Simulation summary

At the HSE06 ΔSCF on r2SCAN+rVV10 geometries level, a surface Zr atom (bonded to 7 O, and to O of the adsorbate; 1.2 Å below the adsorbate-free surface's top heavy atom) beside intact adsorbed CoCp(CO)2 on hydroxylated monoclinic ZrO₂ (1̄11) facet with 4.5 μ-OH groups per nm² (0.75 nm⁻² coverage) (remark: its lab check passed, but had no case like this; its calibration, in a metal, may not carry over; less sure, as electrons probably drifted into a level that the hole pulls down; less sure for a transition metal in a compound) shows a BE(Zr 3d5/2) relative to E_vac of the surface prior to adsorption (single-line experimental calibration) of 186.66 eV.
At the HSE06 (relaxed in HSE06) level, vacant O site in amorphous In–W oxide (In:W = 5:1) (site average) (remark: a learned potential made the glass; not checked against measurements; the RPA puts such levels lower in energy; single trapped electrons weren't searched, and may be lower in hybrids; leaves out sites that trap nothing; at some sites another trap is over 1 eV lower) shows a transition level ε(0/2+) measured down from the CBM of 0.00 eV, an energy of the conduction band minimum relative to the (+2/0) transition level, after any downhill hop at each charge of -0.17 eV and an E_CBM − E(+2/0) with both charge states at the same site of 0.29 eV.
At the ωB97X-D3(BJ) level, the gas-phase ligand exchange WF6 + In(CH3)3 → W(CH3)F5 + In(CH3)2F shows a length of the new tungsten–carbon bond in the first reaction product of 2.11 angstrom, a W–C Mayer bond order in the first product (new bond) of 1.09, a net atomic charge of W in the first product by Hirshfeld partitioning of 0.93 e, a distance between the newly bonded In and F atoms in the second product of 1.98 angstrom, a MBO of the newly formed In–F bond in product 2 of 0.78 and a Hirshfeld (stockholder) charge on the second product's In atom of 0.68 e.
According to r2SCAN+rVV10, the reaction HfI2* + F* + HI(g) → HfI3* + HF(g) at a top Hf atom (originally bonded to 6 F) on HfOF₂ in amorphous form (periodic surface cell, 1.39 nm² in area) (remark: not checked against measurements; a state may be metastable; one site of one small amorphous model) has a reaction energy for uptake of the ligand of 0.59 eV.
According to ωB97X-D3(BJ), the gas-phase protolysis InCp + CH3C(O)OH → In(CH3C(O)O) + CpH has a length of the new indium–oxygen bond in the first reaction product of 2.32 angstrom, an In–O Mayer bond order in the first product (new bond) of 0.74, a net atomic charge of In in the first product by Hirshfeld partitioning of 0.40 e, a distance between the newly bonded H and C atoms in the second product of 1.11 angstrom and a MBO of the newly formed H–C bond in product 2 of 0.92.
According to rev-vdW-DF2, an ordered monolayer of the alkyne C14H26 (R-C≡CH → RCC* + ½ H2, R = dodecyl) on clean platinum (111) surface (1-molecule cell, 5 molecules/nm²) (remark: this kind of calculation missed its lab check) has an adlayer thickness from the outermost atom of the uncoated surface to that of the adsorbates, disregarding hydrogen of 14.5 angstrom.
At the ωB97M-V//r2SCAN+rVV10 level, the reaction In(CF3COO)2* + F* → In vacancy + InF(CF3COO)2(g) at a top In atom (originally bonded to 6 F) on InF₃(011̄2) (periodic surface cell, 1.17 nm² in area) (remark: not checked against measurements; a state may be metastable) shows an energy change on desorption of the etch product of 4.74 eV.
At the HSE06 ΔSCF on r2SCAN+rVV10 geometries level, an N atom (in C2H8N, which has no bond to the surface; bonded to 2 H and 2 C; donating 2 H bonds to O) of reacted HNMe2 (turned into C2H8N (with H from the slab, with no bond to the surface)) on hydroxylated α-Al₂O₃(0001) (5.1 terminal OH/nm², 5.1 bridging OH/nm²) (0.73 nm⁻² coverage) (remark: not checked against measurements; other products may be lower) shows a ΔBE(N 1s) relative to N bonded to H and 2 C in gas-phase HNMe2 of 2.75 eV.
According to r2SCAN-D4//ωB97X-D3(BJ), the gas-phase dissociative ionization e⁻ + MgCp(CF3) → Mg(CF3)⁺ + Cp + 2 e⁻ (remark: not checked against measurements) has a thermochemical threshold at 0 K of 11.04 eV.
According to RPBE, Cu_1 on Fe(100) has a minimum adatom–Fe distance at the TS of the lowest-barrier hop of 2.40 angstrom, a saddle-point height over the outermost atom of the clean surface, lowest-energy hopping path of 1.98 angstrom, a Bader partial charge at the lowest-barrier hop's transition state of -0.22 e and a size of the adatom's Hirshfeld spin moment at the activated state of the easiest hop of 0.13 Bohr magnetons.
At the r2SCAN molecular dynamics level, the recoil ejection of SiBr3 from the surface of surface formed when 10.2 Br atoms per nm² are added to clean Si(100) with p(2×2) dimer buckling (SiBr₃ recoiling as a unit along the outward normal, bound to the surface by 1 Si–Si bond, its Si initially 1.15 Å below the uppermost atom, 1.18 nm² supercell at 0 K) (remark: not checked against measurements) shows an estimated residual outward kinetic energy of SiBr₃ after escape, for a recoil energy of 2.69 eV of 0.10 eV, an estimated residual outward kinetic energy of SiBr₃ after escape, for a recoil energy of 2.911 eV of 0.27 eV and an estimated residual outward kinetic energy of SiBr₃ after escape, for a recoil energy of 3.528 eV of 0.85 eV.
According to r2SCAN+rVV10//rev-vdW-DF2, the dissociation of Ta(NH₂)I₅* into Ta(NH)I₅* and H* on N-terminated ε-TaN(101̄1) (remark: the same calculation in rev-vdW-DF2 missed its lab check; only an estimate, as no saddle converged) has a forward activation barrier from the adsorbed reactant of 0.38 eV.
At the rev-vdW-DF2 level, the elementary step Hf(NH₃)F₄* → HfF₄* + NH₃* on HfN(100) with mixed Hf/N termination (remark: this method missed its lab check) shows a forward activation barrier from the adsorbed reactant of 1.07 eV.
At the ωB97M-V//r2SCAN+rVV10 level, the reaction NH3(g) + CH3* → NH2* + CH4(g) (exchange with a surface group; the molecule's H atom bonds to the surface group's C atom, and the rest of the molecule stays on the surface) at a surface Ga atom on biaxially strained GaN(101̄0) (+1.5% in plane, otherwise clean) (adjacent N-H group, surface supercell of 1.35 nm²) (remark: not checked against measurements) shows a surface reaction barrier from the adsorbed reactant, E_act of 1.76 eV, a relative energy of the transition state (zero = separated reactants) of 0.14 eV and a ΔE‡_rev (adsorbed products) of 0.39 eV.
According to DD-PBE0 on HSE06 geometries, a N–Ga defect pair (N_Ge–Ga_Ge) in Ge (germanium) (at the measured lattice, charge -1, spin 1/2, about C3v symmetry, nucleus: Ge with 4 Ge at 2.44 to 2.50 Å, 2.5 Å from the atom with the most spin, mean of 6 alike) (remark: the cell is far too small for this state; sensitive to the k-mesh; rough, as it's sensitive to the k-mesh; the isotropic part lacks core polarization) has a ⁷³Ge isotropic HF parameter a of -12.8 MHz and a ⁷³Ge dipolar hyperfine constant T (A∥ = a_iso + 2T) of -0.57 MHz.
According to r2SCAN+rVV10, a loss peak (mostly the O-H stretch of weakly hydrogen-bonded OH bonded to Si; the lower in wavenumber of 2 such) in the infrared difference spectrum (after less before, reacting groups only, field normal to the surface, 20 cm-1 line width) of the step O-H* + Ru(EtCp)(dmpd) → O-Ru(dmpd)* + EtCpH (dmpd = 2,4-dimethylpentadienyl) on α-cristobalite SiO2(101) with 4.9 single silanols per nm² (1.6 nm² cell) (remark: not checked against measurements; the product may have lower forms) has a per-cell reduction in infrared intensity IIR, from peak height as a single-line equivalent of 18 km/mol.